FeCo4 (R-3m) by PET-OMat-S (machine-learned potential) → volume 11.0 Å3/atom
Co3Ag2Ni3 (P3m1) by PBEsol → volume 12.1 Å3/atom